Computed values

Within PBEsol+DMFT, Ni3Se4 (Fd-3m) (+1.5% biaxial strain in the (001) plane, other dimensions held) is found to have a max. long-lived d moment (PM state) of 0.130 μ_B, an instantaneous d-shell moment (maximum over sites) of 1.098 μ_B and an effective mass enhancement of 1.315.
Within HSE06 hybrid DFT, chalcopyrite P2SiZn (I-42d, #122) (-1.6% biaxial strain parallel to (110)) is found to have a volume of 18.7 Å³/atom.
orthorhombic Al10MoNb2Pt2W (Fmm2, #42) (10 GPa) was studied in r2SCAN meta-GGA, where its longest W–neighbour distance in the first coordination sphere equals 2.875 Å and its (V − V0)/V0 equals -5.388 %.
monoclinic Mn-Au compound Mn5Au7 (C2/m, #12) was studied in TM (remark: doubtful: it includes the strain energy of another functional's geometry), where its formation energy from the elements equals -0.02 eV atom⁻¹.